First-principles data

Formula & Symmetry & Case & Theory & Spread of the adsorption energy of H over BEEF-vdW's ensemble [eV] \\
\hline
HfZr$_3$ (11$\bar{2}$0) surface & P6/mmm & slab: large & the study of adsorption in BEEF-vdW (on RPBE's structures) & 0.07 \\